Computed values

According to DFT-PBEsol, YCd4SbS3O (Pmmm) has a density of states within about 0.4 eV of the Fermi level of 0.161 states/eV per atom. According to PBE+D3(BJ), Cs₂CdHgBr₆ (Fm3̄m, #225) (remark: doubtful: the cell and its end members may not have kept one structure) has an energy of mixing from CsCdBr3 and CsHgBr3 in the Pm-3m structure of 5.919 meV/atom. According to LAK, AgAl₃ (P4/mmm, #123) (under -1% of biaxial strain in the (001) plane) has a density of states within about 0.4 eV of the Fermi level of 0.319 states/eV per atom. According to PBE+D3(BJ), CuPt-type GaAs₀.₅Sb₀.₅ (remark: doubtful) has a density of states within about 0.4 eV of the Fermi level of 0.043 states/eV per atom. At the HSE06@PBE level, the (10-11) surface of Y2TeO6 (R-3) (14.7 Å film) shows a calculated band gap of 4.73 eV. According to DFT-PBE, a NaCl-type InTe(001) slab (6.3 Å film) has a work function of 4.35 eV. At the DFT-r2SCAN level, the O_N defect (site 4 of 4) in Sn₃N₄ (P31c, #159) (1 in 16) shows a lattice constant a of 9.132 Å, a lattice constant c of 6.663 Å, a mean distance from the doped site to its 3 nearest neighbours of 2.090 Å and a change in volume per atom of 1.456 %. At the DFT (LDA) level, the (110) surface of rutile SnO2 (P42/mnm) (13.5 Å film) shows a surface energy of 1.33 J/m2. According to DFT-PBE, the Zr_Ti defect (site 3 of 3) in TiCu (Amm2, #38) (8.33% Zr) has a density of states within about 0.4 eV of the Fermi level of 1.000 states/eV per atom. At the DFT-r2SCAN level, a TiNbO₄(010) slab (Cmmm, #65) (6.8 Å film) shows a work function of 4.05 eV. According to DFT-PBEsol, the (0001) surface of ilmenite-type MgGeO3 (R-3) (9.3 Å film) has an ionization energy of 5.85 eV. According to DFT-r2SCAN, a LiRuIn₂(110) slab (Fm3̄m, #225) (11.4 Å film) has a density of states within about 0.2 eV of the Fermi level of 0.529 states/eV per atom.